Calculated properties

We ran GGA-PBEsol on InAlSc3YN6 (Pmm2) (+1.6% uniaxial strain along [100], other dimensions held) and found that its hole conductivity effective mass (directional harmonic mean) is 0.451 m₀, its E(ε) − E(0) is 3.522 meV/atom and its uniaxial stress σ (positive in tension) is 6.233 GPa.
When cubic perovskite GeTiO3 is calculated with mBJ, the hole conductivity effective mass (directional harmonic mean) is 0.514 m₀.